DFT results

At the r²SCAN+rVV10 level, a surface Y atom (bonded to 5 O, and to O of the adsorbate; 1.2 Å below the adsorbate-free surface's top heavy atom; one of 2 alike) beside intact adsorbed HCOOH on bare bixbyite Y2O3(111) (coverage 0.52 per nm²) (remark: at best metastable, as a reacted form is lower) shows a d<sub>min</sub>(Y–O) of 2.17 Å, a maximum Y–O bond length of 2.42 Å and a length of the Y-O bond to the adsorbed species of 2.27 Å.